Calculated properties

Task: estimate the HSE06+D3 result for SrO4Br2 [Ccce].
Answer: lowest q = 0 optical phonon frequency ν_opt (minus sign if imaginary) 73.98 cm⁻¹

Q: What does LDA give for AuTi2 [No. 139]?
A: The lowest q = 0 optical phonon frequency ν_opt (minus sign if imaginary) is 129.6 cm⁻¹.